Calculated properties

We ran rev-vdW-DF2 on breakdown of OCCHCO already adsorbed on ruthenium (10-11) into CHCO* and CO* and found that its carbon–carbon distance in the transition structure (bond being broken) is 1.58 Å, its magnitude of the TS imaginary frequency with the slab atoms held fixed is 157 cm⁻¹, its net charge on the adsorbate at the saddle point (Bader partitioning) is -0.98 e and its zero-point energy contribution to the forward activation barrier is -0.07 eV.